Calculated properties

With PBEsol, we obtain for the Co-In-Ru compound CoInRu$_{4}$ [Pm] a ⟨d⟩ from the Ru site to its 12 NNs of 2.693 Å.

Calculations on Co5Ru2 [C2/m] with PBEsol yield a ⟨d⟩ from the Ru site to its 12 NNs of 2.495 Å.